Calculated properties

When tetragonal AgTeSe2 (I4/mmm) is calculated with revPBE+D3(BJ), the energy of formation is -0.03 eV per atom.
When the wurtzite MgSe(11-20) surface (P6_3mc) (10.5-Å-thick slab) is calculated with DFT (r2SCAN), the ionization potential is 6.53 eV.
We ran DFT (PBEsol) on trigonal TiGe3O8 (P3m1) and found that its density is 2.509 g/cm³, its mean distance to the nearest neighbour is 1.731 Å, its lattice constant a is 5.678 Å, its lattice constant c is 9.333 Å, its mean distance from Ti to its 4 nearest neighbours is 1.787 Å and its mean distance from Ge to its 4 nearest neighbours is 1.728 Å.
We ran DFT (r2SCAN) on Si on the P site (next to 6 Nb) in orthorhombic Ta2Nb2AsP3 (Pmm2) (8.33% Si doping) and found that its lattice constant a is 3.364 Å, its lattice constant b is 3.369 Å, its lattice constant c is 11.51 Å, its mean distance from the doped site to its 6 nearest neighbours is 2.577 Å and its change in volume per atom is 0.379 %.
When the rhombohedral FeMnSSe(11-20) surface (R3m) (7.0-Å-thick slab) is calculated with WC (remark: doubtful), the density of states within about 0.2 eV of the Fermi level is 0.741 states/eV per atom, the spin polarisation near the Fermi level is -10.95 % and the largest spin moment on one atom is 3.323 μB.
We ran hybrid DFT (HSE06) on a neutral Sn-on-Se antisite (next to 1 Pt and 2 Sn) in a sheet of Sn2ZrPtS4Se4 (36-atom cell) (remark: doubtful) and found that its electron affinity is 5.11 eV.
We ran DFT (PBEsol) on Cd on the Ca site in 6R-CaSi2 (sublattice concentration 1/8) (remark: doubtful: it includes the strain energy of another functional's geometry) and found that its substitution energy is 2.25 eV.
We ran PET-OMAD-S (machine-learned potential) on a neutral missing P atom (next to 2 In and 4 Y) in cubic yttrium indium phosphide (Y3InP4) (Pm-3m) (32-atom supercell, elemental reference states) and found that its defect formation energy is 1.77 eV.
We ran DFT (PBE) on tetragonal Zr-Cr-Ru compound ZrCrRu2 (P4/mmm) and found that its net moment is 0.57 μB per atom.
We ran DFT (PBEsol) on monoclinic Ru-Ir compound RuIr (C2/m) and found that its energy of formation is -0.02 eV per atom.
We ran DFT (PBE) on Si3C2Ge (I-4m2) and found that its lowest optical phonon at the zone centre (negative if imaginary) is 118.4 cm⁻¹.
We ran r2SCAN+SOC on orthorhombic cobalt tungsten phosphide (CoWP) (Pnma) and found that its calculated band gap is 0.00 eV.